Calculated properties

According to DFT-r2SCAN, grain-boundary S in fcc Cu (Σ9 asymmetric tilt, planes (111)/(-1-15), axis [1-10]) (solute replacing Cu at 0.3 Å from the GB plane, coverage of 1 atom per 1.00 nm²) (remark: this method missed its lab check) has a solute binding energy relative to a substitutional site in bulk Cu, negative if bound of -0.65 eV.